compound  system  method  remark  EV(doped) − EV(undoped) with the host cores aligned [eV]  spectral weight retained by the valence band edge [%]  fraction of the valence band edge state on antimony [%]  energy shift of the bottom of the conduction band on doping, with the cores of the host atoms lined up [eV]  fraction of spectral weight preserved at the conduction band edge [%]  Sb-projected weight of the conduction-band edge [%]
SiGe (F-43m) with Sb replacing 3.12% of the Si atoms (7.3×10²⁰ cm⁻³)  ordered alloy, periodic array of neutral dopants, at the undoped r2SCAN lattice, no spin-orbit coupling  r2SCAN  not checked against measurements  -0.041  99  2.8  -0.056  98  4.6